F-terminated Si(111) (one F per top Si atom) with 5.2 F per nm² additionally adsorbed, 1.15 nm² cell by r2SCAN+rVV10 (remark: a rebuilt layer, which a real surface needn't reach; from a provisional projection) -> average ICOHP of the F-Si bonds for added F coordinated to 1 Si -8.38 eV, average F–Si ICOBI of added F atoms coordinated to 1 Si 0.66